According to rVV10, Ta₂Se in #129 (uniaxial strain ε = -2.4% along [110]) has a N(E) within ~0.2 eV of EF of 0.713 states/eV per atom, a strain energy per atom of 8.536 meV atom⁻¹ and a uniaxial stress σ (positive in tension) of -5.751 GPa.
According to vdW-DF3-opt1, TaMoPt₄ in #47 has a N(E) within ~0.2 eV of EF of 0.588 states/eV per atom.
According to DFT (LDA), Ru2Al3 in P-3m1 has a N(E) within ~0.2 eV of EF of 0.378 states/eV per atom.
At the MN15-L level, Nb2Ag in Fmmm shows a N(E) within ~0.2 eV of EF of 0.628 states/eV per atom and an average Fermi velocity of 5.044 10⁵ m/s.
At the hybrid DFT (HSE06) level, Nb₃Zn in #221 shows a N(E) within ~0.2 eV of EF of 1.123 states/eV per atom.
According to DFT (LDA), V₅Ru in #65 ((100) in-plane biaxial strain of +1.5%) has a N(E) within ~0.2 eV of EF of 0.991 states/eV per atom.
According to DFT (LDA), Sn₂Si₃ in #44 has a N(E) within ~0.2 eV of EF of 0.072 states/eV per atom.
According to DFT (PBEsol), ZrRuRhGa in F-43m (+3.38% shear strain between [110] and [001]) has a N(E) within ~0.2 eV of EF of 0.099 states/eV per atom, a strain energy per atom of 5.155 meV atom⁻¹ and a τ of 3.250 GPa.
According to HSE12s, LuIn₂Al in #123 has a N(E) within ~0.2 eV of EF of 0.491 states/eV per atom, a modulus of rigidity (Hill average) of 35.60 GPa, a Hill Young's modulus EH of 90.08 GPa, an elastic stiffness coefficient c11 of 116.3 GPa, an elastic stiffness coefficient c12 of 37.59 GPa and an elastic stiffness coefficient c13 of 40.39 GPa.
According to optB88-vdW, NiF3 in Pm-3m has a N(E) within ~0.2 eV of EF of 1.167 states/eV per atom, an average Fermi velocity of 1.932 10⁵ m/s, a spin polarization near the Fermi level of -69.67 % and a largest single-site spin moment (m_max) of 0.432 μ_B.
According to hybrid DFT (HSE06), CuAl₇ in #69 (in the AgAl₇ lattice) has a N(E) within ~0.2 eV of EF of 0.310 states/eV per atom.
At the DFT (PBEsol) level, Pt₃Cd in #123 shows a N(E) within ~0.2 eV of EF of 1.136 states/eV per atom, an average Fermi velocity of 3.468 10⁵ m/s, a modulus of rigidity (Hill average) of 63.08 GPa, a Hill Young's modulus EH of 172.7 GPa, an elastic stiffness coefficient c11 of 328.8 GPa and an elastic stiffness coefficient c12 of 138.3 GPa.
According to r2SCAN+SOC, LaLuZrGa₂ in #119 (at 4 GPa) has a N(E) within ~0.2 eV of EF of 0.941 states/eV per atom.
According to SOGGA, IrPdCuGa in #216 ((001) in-plane biaxial strain of -1%) has a N(E) within ~0.2 eV of EF of 0.349 states/eV per atom, an average Fermi velocity of 5.682 10⁵ m/s, a strain energy per atom of 1.387 meV atom⁻¹ and an average in-plane stress (tensile positive) of -1.657 GPa.
At the vdW-DF3-opt2 level, tantalum nitride in #189 (at 8 GPa) shows a N(E) within ~0.2 eV of EF of 0.095 states/eV per atom.
At the DFT (PBEsol) level, TaIr5 in Cmmm shows a N(E) within ~0.2 eV of EF of 0.603 states/eV per atom, a modulus of rigidity (Hill average) of 218.3 GPa, a Hill Young's modulus EH of 544.5 GPa, a Poisson's ratio from the Hill-averaged bulk and shear moduli of 0.247, a polycrystalline longitudinal sound velocity of 5.457 km s⁻¹ and a transverse sound velocity vt of the polycrystalline aggregate of 3.163 km s⁻¹.
At the r2SCAN+SOC level, ZrTiAg2Si4 in P4mm shows a N(E) within ~0.2 eV of EF of 0.384 states/eV per atom.
At the rSCAN level, CsCl-type VRu ((111) in-plane biaxial strain of -2%) shows a N(E) within ~0.2 eV of EF of 1.513 states/eV per atom, an average Fermi velocity of 3.224 10⁵ m/s, a strain energy per atom of 14.00 meV atom⁻¹ and an average in-plane stress (tensile positive) of -8.544 GPa.
At the mBEEF level, CaF2-type nickel disilicide (+2.25% [110]/[001] shear strain) shows a N(E) within ~0.2 eV of EF of 0.280 states/eV per atom, an average Fermi velocity of 6.592 10⁵ m/s, a strain energy per atom of 1.172 meV atom⁻¹ and a τ of 1.351 GPa.
According to DFT (r2SCAN), MgHf2C in P63/mmc has a N(E) within ~0.2 eV of EF of 0.572 states/eV per atom.
At the DFT (PBEsol) level, CdNi₂Ga in #123 shows a N(E) within ~0.2 eV of EF of 0.541 states/eV per atom, an average Fermi velocity of 5.266 10⁵ m/s, a modulus of rigidity (Hill average) of 50.45 GPa, a Hill Young's modulus EH of 136.0 GPa, an elastic stiffness coefficient c11 of 183.5 GPa and an elastic stiffness coefficient c12 of 132.2 GPa.
According to r2SCAN+SOC, Cu₂SnTe₃ in #44 has a N(E) within ~0.2 eV of EF of 0.091 states/eV per atom.
At the r2SCAN+SOC level, Zr3N2 in R-3m (+1.2% uniaxial strain along [1-100]) shows a N(E) within ~0.2 eV of EF of 0.423 states/eV per atom.
At the DFT (r2SCAN) level, Mo₅Pt in #65 shows a N(E) within ~0.2 eV of EF of 0.955 states/eV per atom, an intraband plasma frequency ωp (isotropic average) of 4.965 eV and a direction-averaged ρλ of 8.553 10⁻¹⁶ Ω m².